DFT results

At the r2SCAN level, Zr2V2GeSi in No. 99 (remark: metallic, and in good metals electrons carry most of the heat) shows a Pugh's ratio B/G of 1.75, a vl of 6.29 km/s, a transverse wave speed cT of 3.58 km/s, a mean sound speed of 3.98 km/s, a θ_Debye of 464 K and a minimum lattice thermal conductivity κ_min of 1.1 W m⁻¹ K⁻¹.
According to r2SCAN, La4Ni13C4 in No. 65 has an average interband contribution to Im(ε) in the 800–2500 nm range of 33.
At the r2SCAN level, Ni4B3 in C2/c shows a N(EF) of 0.39 per eV per atom.
According to r2SCAN, Cr2RuC in R3m has a shear elastic modulus of 140 GPa, a tensile modulus of 348 GPa, a Poisson's ratio σ of 0.24, a density of 8.40 g/cm³, a bulk modulus (K) of 226 GPa and an AU of 0.23.
At the r²SCAN shifted to the HSE06 gap level, K2NiCr2Se6 in No. 12 shows a calculated absorption edge offset above Eg of 0.17 eV, a photon energy at which the direct absorption coefficient reaches 10 μm⁻¹ of 1.19 eV, an α_dir(589 nm) of 28 per μm and a photovoltaic efficiency limit of a 0.5 μm film from direct optical transitions of 25.4 %.
According to r²SCAN+rVV10, C9H14O6 in No. 4 has an energy separation ΔE to the next valence band of 0.08 eV.
According to r²SCAN+rVV10, ZnC2O4·4H2O in No. 152 has a B0 of 20 GPa.
At the r2SCAN level, Zr3Pd4In2 in P-3m1 shows an imaginary part of the interband dielectric function at 0.5 eV of 80, an imaginary part of the interband dielectric function at 0.75 eV of 60, an imaginary part of the interband dielectric function at 1 eV of 48, an imaginary part of the interband dielectric function at 1.25 eV of 36, an imaginary part of the interband dielectric function at 1.5 eV of 23 and an imaginary part of the interband dielectric function at 2 eV of 16.
At the r²SCAN+rVV10 level, the 119Sn Mössbauer parameters of TiSnSe3 in No. 62 shows a chemical isomer shift of tin relative to SnO2 or CaSnO3 of 3.27 mm/s, a Sn quadrupole splitting of 0.87 mm/s, a tin electric field gradient (Vzz) of -10.0 ×10²¹ V/m² and an EFG asymmetry parameter η at the Sn site of 0.50.
At the r2SCAN level, Zr2Ti4C3As3 in C2/c shows a plasma frequency of 3.45 eV, a √⟨v_F²⟩ of 3.01 ×10⁵ m/s, a ρλ of 13.7 ×10⁻¹⁶ Ω m², a min. plasma freq. of 3.13 eV, a plasma frequency along the direction where it is highest of 3.61 eV and a product of resistivity and electron mean free path along the most favourable axis of 13.1 ×10⁻¹⁶ Ω m².
According to r²SCAN+rVV10, BaAu2SiTe4 in No. 121 has a DOS at the Fermi level (SOC included) of 0.06 per eV per atom.
At the r2SCAN level, Y2ScRhPd2Sn3 in Amm2 shows an absorption cross section per unit volume of a small sphere in water from 400 to 700 nm of 12 μm²/μm³ and an absorption cross section per unit volume of a small sphere in water from 700 to 1350 nm of 3.9 μm²/μm³.
According to r2SCAN, Sc5Cu2Al4 in Pbam has a copper electric field gradient (Vzz) of 3.42 ×10²¹ V/m², an EFG asymmetry parameter η at the Cu site of 0.46, an absolute value of eQV_zz/h at the copper nucleus of 18.2 MHz and a highest-frequency Cu NQR line of 9.41 MHz.
At the r2SCAN level, Sc3Ag4Al2 in No. 12 shows a shear elastic modulus of 39.7 GPa, a tensile modulus of 103 GPa, a Poisson's ratio σ of 0.30, a density of 6.07 g/cm³, a bulk modulus (K) of 81.1 GPa and an AU of 0.54.
At the r²SCAN shifted to the HSE06 gap level, CaHgP2O7 in No. 2 shows a photon energy at which the direct absorption coefficient reaches 1 μm⁻¹ of 4.77 eV, a calculated absorption edge offset above Eg of 0.77 eV, a photon energy at which the direct absorption coefficient reaches 10 μm⁻¹ of 5.58 eV, an α_dir(589 nm) of 0.00 per μm and a photovoltaic efficiency limit of a 0.5 μm film from direct optical transitions of 0.0 %.
According to r²SCAN+rVV10, CoTaTe2 in No. 156 has a Pugh's ratio B/G of 1.99, a vl of 3.14 km/s, a transverse wave speed cT of 1.72 km/s, a mean sound speed of 1.92 km/s, a θ_Debye of 199 K and a minimum lattice thermal conductivity κ_min of 0.44 W m⁻¹ K⁻¹.